Computed values

According to DFT (PBEsol), MgRh2Ni [I-4m2] has a K0 of 186 GPa.

According to AM05, the (010) surface of Ga3NPAs [Imm2] (7.4 Å film) has an E_vac − E_CBM of 4.50 eV.

According to DFT (PBEsol), the (11-20) face of La2CoSi [R3m] (slab thickness = 6.1 Å) has a calculated electronic band gap of 0.00 eV.

At the mBEEF level, the (11-20) face of ordered Cs0.5Rb0.5YSe2 [P-6m2] (slab thickness = 8.4 Å) shows an E_vac − E_CBM of 1.93 eV.

At the vdW-DF-C09 level, TaAg2 [P6/mmm] shows a DOS near EF (about ±0.4 eV) of 0.375 states/eV per atom.

At the r2SCAN meta-GGA level, CsSrCaO6I [R3] shows a polycrystalline shear modulus in the Voigt-Reuss-Hill approximation of 27.82 GPa, a Young's modulus (Voigt–Reuss–Hill average) of 73.95 GPa, a C11 of 118.2 GPa, a C12 of 58.08 GPa, a C13 of 47.95 GPa and a C33 of 106.6 GPa.

According to rVV10, InTaOBr4 [C2] has a direction-averaged hole mass mh (harmonic mean) of 0.474 m_0, a polycrystalline shear modulus in the Voigt-Reuss-Hill approximation of 15.73 GPa, a Young's modulus (Voigt–Reuss–Hill average) of 39.40 GPa and a Poisson's ratio (Voigt–Reuss–Hill average) of 0.253.

According to DFT-LDA, YCu2Zn [Pnma] has a DOS near EF (about ±0.4 eV) of 0.511 states/eV per atom.

At the HSE06 hybrid DFT level, ordered In0.5Ga0.5AlO3 [R3m] shows a calculated max. energy gap near EF of 4.119 eV and a calculated highest occupied to lowest unoccupied eigenvalue gap of 4.119 eV.

At the DFT (PBEsol) level, ordered Cs0.75K0.25VN2 [P-4m2] shows an electron effective mass of 0.21 m_0.

According to DFT (PBEsol), the (100) face of YRh2Zn4 [P42/mnm] (slab thickness = 14.7 Å) has an E_vac − EF of 4.19 eV.

According to r2SCAN meta-GGA, Sn substituting for Ge (site 1 of 5) in VMo3Ge5Si3 [Pm] (1 in 10) has a DOS near EF (about ±0.4 eV) of 0.268 states/eV per atom.

At the HISS level, the (100) face of SrAs [Immm] (slab thickness = 9.1 Å) shows a calculated electronic band gap of 0.82 eV.

According to PBEsol+DMFT, LaPdGeN [P4/nmm] has a maximum dynamically screened moment of a d shell in the paramagnetic state of 0.013 μB, a largest equal-time local magnetic moment of any d shell of 0.738 μB and a quasiparticle mass enhancement of 1.011.

According to DFT (PBEsol), Ti2Pt6Cu3Ag [Cm] has a polycrystalline longitudinal sound velocity of 4.729 km/s, a polycrystalline transverse sound velocity of 2.410 km/s and a Debye temperature (elastic) of 332.3 K.

According to MACE-MPA-0+D3(BJ) (machine-learned potential), a Bi-for-S substitution in CuAu-type CuInS2 (sublattice concentration 1/16) has a ΔE_sub of 2.17 eV.